Compound, Space group, System, Method, Remark, Result, experimental value
rhombohedral Ti2Au2C, No. 166, -, PBEsol, -, elastic constant C33 287.6 GPa; elastic constant C44 66.76 GPa; Poisson's ratio (Hill average) 0.325; longitudinal speed of sound in a polycrystal 4.699 km/s; transverse speed of sound in a polycrystal 2.393 km/s; elastic Debye temperature 329.1 K, -
tetragonal La2BiO2, No. 139, "Be_Bi, site fraction 1/5", r²SCAN, -, density of states within about 0.4 eV of the Fermi level 0.138 states/eV per atom, -
hexagonal BaSi2, No. 191, "Fe_Si, site fraction 1/24", HSE12s, -, density of states within about 0.4 eV of the Fermi level 0.398 states/eV per atom; spin polarisation near the Fermi level -4.24 %; net spin moment of the cell 3.245 μB; largest spin moment on one atom 3.475 μB, -
tetragonal CaFeIrP2, No. 119, "Sb_P, site fraction 1/10", r²SCAN, -, density of states within about 0.4 eV of the Fermi level 0.401 states/eV per atom, -
orthorhombic NaAgTe2O7, No. 74, -, N12, doubtful: it includes the strain energy of another functional's geometry, energy of mixing from Ag2Te2O7 and Na2Te2O7 in the Imma structure -4.408 meV/atom, -
rhombohedral BaTiO3, R3m, "Si substituting for Ti, 7.14% Si", DD-RSH-CAM, -, calculated widest gap near the Fermi level 5.263 eV; calculated gap between filled and empty levels 5.263 eV, BaTiO3 (P4mm): band gap 3.2 eV (undoped)
hexagonal MgRh2, No. 194, "(10-10) surface, d_slab = 13.2 Å", r²SCAN, -, mean distance to the nearest neighbour 2.631 Å; distance between the film's outermost nuclei 11.89 Å; shortest distance between two atoms 2.430 Å, -
trigonal GaB3N3P, No. 156, -, HSE06, -, formation energy -0.35 eV/atom, -
rhombohedral In6AlP6Sb, No. 160, "neutral Va_In (site 3 of 6), supercell size: 42 atoms", LDA, doubtful, net spin moment of the cell 0.142 μB; largest spin moment on one atom 0.025 μB, -
triclinic Cr2Ni13, No. 2, "neutral Va_Ni (site 5 of 7), Ni-rich limit, 30-atom supercell", PBEsol, "doubtful: the cells may be in different spin or electronic states, so their differences needn't come from the stated change", formation energy 1.92 eV, -
tetragonal Ir3CuAl4, No. 123, "(110) surface, d_slab = 6.3 Å", r²SCAN, -, work function 4.97 eV, -
orthorhombic BeHgS2, No. 31, "(100) surface, d_slab = 5.5 Å", HSE06, -, mean distance to the nearest neighbour 2.151 Å; distance between the film's outermost nuclei 4.307 Å; shortest distance between two atoms 2.013 Å, -
K2PtCl6-type K2RuBr6, -, "S_Br, site fraction 1/24", PBEsol, doubtful, substitution energy 0.97 eV, -
trigonal SrAuSi, No. 164, "Ca_Sr, site fraction 1/18", vdW-DF3-opt2, -, density of states within about 0.4 eV of the Fermi level 0.626 states/eV per atom, -
Mo3VS4Te4, Imm2, "neutral Mo vacancy (4-fold site), 24-atom cell", r²SCAN+rVV10, -, density of states within about 0.4 eV of the Fermi level 0.318 states/eV per atom, -
anticotunnite Mg2Si, -, "Pb_Mg (12-fold site), site fraction 1/16", r²SCAN, -, lattice constant a 7.020 Å; lattice constant b 4.226 Å; lattice constant c 8.101 Å; mean distance from the doped site to its 12 nearest neighbours 3.122 Å; change in volume per atom 2.434 %, -
Co3PdNi3, I4mm, "(100) surface, 5.0 Å film", r²SCAN, -, mean distance to the nearest neighbour 2.382 Å; distance between the film's outermost nuclei 4.385 Å; shortest distance between two atoms 2.293 Å, -
monoclinic CaZrP2O8, No. 12, -, r²SCAN, -, volume 13.2 Å³/atom, -
SrTeO4, -, "thin film exposing the (100) face, thickness ≈ 8 Å", vdW-DF3-opt2, -, electron affinity 5.44 eV, -
trigonal RaCd2P2, No. 164, -, DD-PBE0, -, calculated widest gap near the Fermi level 0.998 eV; calculated gap between filled and empty levels 0.998 eV, -
La2Cu2GeSn, P-6m2, "(11-20) surface, 6.6 Å film", PET-MAD-S 1.6 (machine-learned potential), -, surface energy 1.28 J/m2, -
orthorhombic Sc2HfPd3Ge3, No. 38, "(110) surface, d_slab = 7.3 Å", r²SCAN, -, work function 4.34 eV, -
monoclinic NiZn13, No. 12, "(110) surface, d_slab = 12.0 Å", HISS, -, density of states within about 0.2 eV of the Fermi level 0.205 states/eV per atom, -
hexagonal Mo2Ru3Co3, No. 187, -, OFR2, -, density of states within about 0.4 eV of the Fermi level 0.926 states/eV per atom, -